Simulation summary

Q: What does PBE give for Fe$_2$Cu$_2$InAl (P$\bar{6}$m2) (2.5 GPa)?
A: The change in volume is -2.086 %.